periclase (MgO), defect pair of H in an interstitial position and the Mg vacancy, charge 0, spin 1/2, about C4v symmetry, nucleus: Mg with 6 O at 2.04 to 2.15 Å, 2.14 Å from the atom with the most spin, mean of 4 alike by DD-PBE0 on HSE06 geometries (remark: HSE06, which gave the structure, may spread the hole too far; the isotropic part lacks core polarization) -> ²⁵Mg Fermi contact term a_iso 2.04 MHz, axial component b of the ²⁵Mg hyperfine tensor (A_∥ = A_iso + 2b) -0.25 MHz